Simulation summary

With DFT-PBEsol, we obtain for Ag2ZnSnSeTe3 in No. 8 a ρ_calc of 6.014 g cm⁻³, a mean NN distance of 2.592 angstrom, a lattice constant a of 8.611 angstrom, a length of lattice vector b of 8.731 angstrom, a lattice constant c of 7.643 angstrom and a ∠(a, c) of the conventional cell of 124.1 degrees.
With DFT-PBEsol, we obtain for TiNi4Pt5 in P4/mmm a ρ_calc of 15.81 g cm⁻³, a mean NN distance of 2.618 angstrom, a lattice constant a of 2.703 angstrom, a lattice constant c of 18.09 angstrom and an average Pt-site bond length (first coordination sphere) of 2.612 angstrom.
Calculations on MnIrO4 in No. 4 with rVV10 yield a ρ_calc of 7.385 g cm⁻³, a mean NN distance of 1.958 angstrom, a lattice constant a of 3.042 angstrom, a length of lattice vector b of 8.789 angstrom, a lattice constant c of 5.234 angstrom and a ∠(a, c) of the conventional cell of 90.33 degrees.
Calculations on Ge4SnSTe4 in No. 166 with DFT-r2SCAN yield a ρ_calc of 6.053 g cm⁻³, a mean NN distance of 2.936 angstrom, a lattice constant a of 4.196 angstrom, a lattice constant c of 51.38 angstrom and a Ge-site bond length averaged over the 6 nearest neighbours of 2.930 angstrom.
With DFT-r2SCAN, we obtain for InGa5P3Sb3 in No. 156 a ρ_calc of 5.021 g cm⁻³, a mean NN distance of 2.479 angstrom, a lattice constant a of 4.141 angstrom, a lattice constant c of 20.52 angstrom and a Ga-site bond length averaged over the 4 nearest neighbours of 2.528 angstrom.
With DFT-r2SCAN, we obtain for Cs2Na3Br5 in C2/m a ρ_calc of 3.483 g cm⁻³, a mean NN distance of 3.043 angstrom, a lattice constant a of 16.05 angstrom, a length of lattice vector b of 4.644 angstrom, a lattice constant c of 11.44 angstrom and a ∠(a, c) of the conventional cell of 124.8 degrees.
With DFT-PBEsol, we obtain for CoNi2Zn in No. 123 a ρ_calc of 9.131 g cm⁻³, a mean NN distance of 2.489 angstrom, a lattice constant a of 3.547 angstrom, a lattice constant c of 3.494 angstrom and a Zn-site bond length averaged over the 12 nearest neighbours of 2.496 angstrom.
Calculations on K2AgAuS2 in P-6m2 (P-6m2 order with 50% unlike pairs) with DFT-PBEsol yield a ρ_calc of 5.096 g cm⁻³, a mean NN distance of 2.756 angstrom, a lattice constant a of 8.531 angstrom and a lattice constant c of 9.246 angstrom.
Calculations on CrPt3 in No. 194 with DFT-PBEsol yield a ρ_calc of 18.42 g cm⁻³, a mean NN distance of 2.706 angstrom, a lattice constant a of 5.453 angstrom, a lattice constant c of 4.461 angstrom and a Pt-site bond length averaged over the 12 nearest neighbours of 2.730 angstrom.
With DFT-PBEsol, we obtain for SrCa2Sn4 in No. 71 a ρ_calc of 4.991 g cm⁻³, a mean NN distance of 3.060 angstrom, a lattice constant a of 4.428 angstrom, a length of lattice vector b of 4.733 angstrom, a lattice constant c of 20.40 angstrom and a Sr-site bond length averaged over the 8 nearest neighbours of 3.554 angstrom.
Calculations on zinc gallium oxide in No. 63 with DFT-r2SCAN yield a ρ_calc of 6.697 g cm⁻³, a mean NN distance of 1.979 angstrom, a lattice constant a of 2.882 angstrom, a length of lattice vector b of 9.543 angstrom, a lattice constant c of 9.695 angstrom and a Ga-site bond length averaged over the 6 nearest neighbours of 2.003 angstrom. When ZnGa2O4 (Fd-3m) is measured, the density is 6.15 g/cm³.
Calculations on Al4N2PAs in No. 25 with r2SCAN+D3(BJ) yield a ρ_calc of 2.513 g cm⁻³, a mean NN distance of 1.920 angstrom, a lattice constant a of 3.433 angstrom, a length of lattice vector b of 7.452 angstrom, a lattice constant c of 6.247 angstrom and an average Al-site bond length (first coordination sphere) of 1.847 angstrom.
With DFT-PBEsol, we obtain for dicobalt trisulfide in No. 167 a ρ_calc of 5.271 g cm⁻³, a mean NN distance of 2.193 angstrom, a lattice constant a of 5.617 angstrom, a lattice constant c of 14.81 angstrom and a Co-site bond length averaged over the 6 nearest neighbours of 2.228 angstrom. In experiments on Co2S3 (phase not stated), the density is 4.8 g/cm³.
With DFT-PBEsol, we obtain for Li2FeBr5 in Cm a ρ_calc of 3.677 g cm⁻³, a mean NN distance of 2.478 angstrom, a lattice constant a of 10.31 angstrom, a length of lattice vector b of 8.484 angstrom, a lattice constant c of 10.18 angstrom and a ∠(a, c) of the conventional cell of 107.8 degrees.
With r2SCAN+D3(BJ), we obtain for Hf3S4Te2 in P3m1 a ρ_calc of 6.827 g cm⁻³, a mean NN distance of 2.610 angstrom, a lattice constant a of 3.720 angstrom, a lattice constant c of 18.65 angstrom and an average Hf-site bond length (first coordination sphere) of 2.539 angstrom.
With DFT-r2SCAN, we obtain for rock-salt NbC in Fm-3m (-1.6% biaxial strain in the (110) plane) a ρ_calc of 7.914 g cm⁻³, a mean NN distance of 2.205 angstrom, a shortest Nb–neighbor distance in the first coordination shell of 2.205 angstrom, a longest Nb–neighbour distance in the first coordination sphere of 2.235 angstrom and a lattice strain perpendicular to the (110) planes of 1.025 %. When unstrained NbC (face-centred cubic, Fm-3m) is measured, the density is 7.82 g/cm³.